Q: What does PBEsol give for a (100)-oriented LaRuNiGa2 surface [No. 129] (4.3 Å film)?
A: The surface energy is 1.18 J m-2.

Task: estimate the rVV10 result for a 2D form of Ni2Al2Se5 [No. 164] (2 layers) (remark: not the ground state; doubtful).
Answer: average DOS within approximately ±0.2 eV of the Fermi level 0.462 states/eV per atom

Task: estimate the PBEsol result for FeCoNi4 [No. 6].
Answer: magnetization M 1.14 Bohr magnetons per atom

Q: What does vdW-DF-cx give for a (110)-oriented KHgTlTe surface [No. 216] (8.5 Å film) (remark: doubtful: the cells may differ in a second way, such as a distortion that only some of them made, so their differences needn't come from the stated change)?
A: The conduction band minimum below the vacuum level is 2.52 eV.

Q: What does HSE06 give for a Zr-on-Ti substitution in TiNi2ZnAl4 [No. 139] (1 in 4)?
A: The energy of substitution is -0.32 eV.

Task: estimate the r2SCAN result for Cd5SeTe4 [No. 8].
Answer: unit-cell edge length a 7.917 angstrom, b lattice parameter 22.90 angstrom and unit cell dimension c 4.578 angstrom

Task: estimate the PBEsol result for barium metatantalate [No. 162].
Answer: ε_s 16.4
Experiment gives BaTa2O6 (phase not stated) a static permittivity of 22 (film).

Q: What does r2SCAN+rVV10 give for neutral interstitial Ge in SrRu2GeP [No. 107] (25-atom cell)?
A: The average DOS within approximately ±0.4 eV of the Fermi level is 0.329 states/eV per atom.

Task: estimate the PBEsol result for a slab model of the (010) surface of IrRhAl4 (about 7 Å thick (on the ordered crystal's own axes)).
Answer: unit-cell edge length a 5.825 angstrom, b lattice parameter 8.564 angstrom, average nearest-neighbor distance ⟨d_NN⟩ 2.534 angstrom and vertical distance between the top and bottom atoms 5.349 angstrom

Q: What does SevenNet-l3i5 (machine-learned potential) give for a (100)-oriented CsHO surface [No. 62] (11.0 Å film)?
A: The surface energy is 0.19 J m-2.

Task: estimate the r2SCAN result for a (110)-oriented LaY2In3 surface [No. 123] (10.6 Å film).
Answer: average DOS within approximately ±0.2 eV of the Fermi level 0.674 states/eV per atom

Task: estimate the optB86b-vdW result for a (001)-oriented dinickel boride surface [No. 62] (9.3 Å film) (remark: doubtful: it includes the strain energy of another functional's geometry).
Answer: surface energy 2.50 J m-2

Q: What does SevenNet-0 (machine-learned potential) give for Ti7WO16 [P1]?
A: The polycrystalline shear modulus in the Voigt-Reuss-Hill approximation is 74.30 GPa, the Hill Young's modulus E_H is 192.8 GPa, the highest zone-center phonon frequency of the computed cell is 683.8 cm^-1, the Poisson's ratio from the Hill-averaged bulk and shear moduli is 0.298, the polycrystalline longitudinal sound velocity is 6.962 km s⁻¹ and the shear sound speed (polycrystalline) is 3.737 km s⁻¹.

Task: estimate the r2SCAN result for a (001)-oriented La3Co surface [No. 62] (6.5 Å film).
Answer: calculated energy gap 0.00 eV
Experiment gives bulk La3Co (D0_11, Pnma) a band gap of 0 eV (a metal, no gap).

Q: What does r2SCAN give for LiAuBr2 [No. 166]?
A: The electron band mass is 0.43 m0.

Task: estimate the r2SCAN result for a Se-on-P substitution (site 5 of 7) in Ga2Al5P7 [No. 160] (1 in 21) (remark: doubtful).
Answer: energy of substitution 0.85 eV

Q: What does r2SCAN+D3(BJ) give for an In-on-Ta substitution in lanthanum tantalate [No. 36] (1 in 4)?
A: The energy of substitution is 9.25 eV.

Task: estimate the r2SCAN result for a Ge-on-Al substitution (site 2 of 2) in Sc12InAl3 [No. 123] (1 in 6).
Answer: energy of substitution -0.54 eV

Task: estimate the r2SCAN result for a Fe-on-Co substitution (site 1 of 2) in Co2AuSn [No. 47] (under +1% of biaxial strain in the (100) plane ({110} on the underlying tetragonal axes), 1 in 16) (remark: doubtful: the cells may differ in a second way, such as a distortion that only some of them made, so their differences needn't come from the stated change).
Answer: average DOS within approximately ±0.4 eV of the Fermi level 0.596 states/eV per atom, spin polarisation near the Fermi level -45.31 %, net spin magnetisation per cell 26.66 Bohr magnetons and largest single-site spin moment (m_max) 3.075 Bohr magnetons

Task: estimate the PBEsol result for Ca3ScAu4 [No. 123].
Answer: average DOS within approximately ±0.4 eV of the Fermi level 0.631 states/eV per atom

Task: estimate the WC result for a (001)-oriented TiNiP surface [No. 62] (13.7 Å film).
Answer: work function Φ 3.40 eV

Q: What does v2-sregTM give for a 2D form of vanadium diselenide [No. 64] (1 layer)?
A: The magnetization M is 0.33 Bohr magnetons per atom.

Task: estimate the HLE17 result for a (11-20)-oriented NbAu2 surface [No. 191] (6.9 Å film).
Answer: work function Φ 5.32 eV

Task: estimate the r2SCAN result for a neutral Ir antisite on the Si site in SrIr2Si2 [No. 139] (45-atom cell).
Answer: mean radial shift ⟨Δr⟩ of the defect's first neighbours (negative if inward) -0.003 angstrom and largest displacement magnitude among host-lattice atoms 0.048 angstrom